First-principles data

atomic H adsorbed on Mo(110) precovered with 4.6 H per nm², 1.75 nm² cell by rev-vdW-DF2 -> shortest bond from adsorbate H to surface Mo 1.94 Å